Simulation summary

We ran DFT (r2SCAN) on a neutral Ga interstitial in Ga5N4P in R3m (30-atom cell) and found that its largest shift of a host atom is 1.537 Å.